DFT results

Q: What does derived from HSE06, and from the study of doping limits (r²SCAN+rVV10, against HSE06's band edges) give for Li2ZnSe2 in Pmm2, No. 25?
A: The span between the two doping limits is 0.98 eV.

Q: What does DFT (r2SCAN) give for Ag2CrS2F in P-3m1, No. 164 (remark: the magnetic order is undecided)?
A: The net magnetic moment is 0.00 μB per atom.

Q: What does hybrid DFT (HSE06) give for CaMo6O12 in I4/m, No. 87?
A: The formation energy is -2.03 eV per atom.

Q: What does DFT (r2SCAN) give for BeAl35C26As in Cm?
A: The shear modulus is 119 GPa and the Young's modulus is 288 GPa.

Q: What does DFT (r2SCAN) give for Sc3V7C8 in I4/m, No. 87?
A: The shear modulus is 151 GPa and the Young's modulus is 366 GPa.

Q: What does DFT (r2SCAN) give for MnRh2ZnSb in P3m1, No. 156?
A: The density is 8.94 g/cm³, the energy above competing phases is 39 meV/atom, the cohesive energy is 4.08 eV/atom and the states at Fermi level is 0.41 per eV per atom.

Task: estimate the DFT (r2SCAN) result for TlCo3S5 in C2/m, No. 12.
Answer: volume 16.8 Å³ per atom

Task: estimate the a learned potential, on slabs that it relaxed and DFT didn't result for KBa3TaO6 in R-3c, No. 167.
Answer: mean surface energy of the equilibrium shape, from slabs that a learned potential relaxed and DFT didn't 0.91 J/m², share of the equilibrium shape on its main form of face, from slabs that a learned potential relaxed and DFT didn't 38 %, flatness of the equilibrium shape, from slabs that a learned potential relaxed and DFT didn't 1, elongation of the equilibrium shape, from slabs that a learned potential relaxed and DFT didn't 1.09 and sphericity of the equilibrium shape, from slabs that a learned potential relaxed and DFT didn't 0.95

Q: What does r²SCAN+rVV10 give for Pb5Ti4O13 in C2, No. 5?
A: The volume is 13.0 Å³ per atom.

Q: What does DFT (r2SCAN) give for InPO4 in I41/amd, No. 141?
A: The net magnetic moment is 0.00 μB per atom.

Task: estimate the DFT (r2SCAN) result for CsSc3Ir2Sn in I4/mmm, No. 139 (remark: the magnetic order is undecided).
Answer: largest atomic moment 0.17 μB, magnetisation 0.01 T, size of the spin polarisation at Fermi level 2 % and lead of parallel spins over the best other order 0.0 meV per magnetic atom

Task: estimate the the study of doping limits (r²SCAN+rVV10, against HSE06's band edges) result for γ-In2Se3.
Answer: p-type doping limit above the valence-band top 0.50 eV, n-type doping limit below the conduction-band bottom -0.23 eV and lower doping limit -0.23 eV

Task: estimate the r²SCAN+U result for FeGa2O4 in I41/amd, No. 141.
Answer: formation energy -1.99 eV per atom

Q: What does r²SCAN+rVV10 give for BiMg3Al5Te9 in P1, No. 1?
A: The density is 4.47 g/cm³, the energy above competing phases is 35 meV/atom and the cohesive energy is 3.35 eV/atom.

Task: estimate the r²SCAN0 result for Mg16ThSi7O32 in P-43m.
Answer: formation energy -3.10 eV per atom

Q: What does DFT (r2SCAN) give for a neutral vacancy on the N sublattice (V_N) in Ni4Pd2In2N in P4/mmm, No. 123 (N-rich)?
A: The formation energy is 0.54 eV.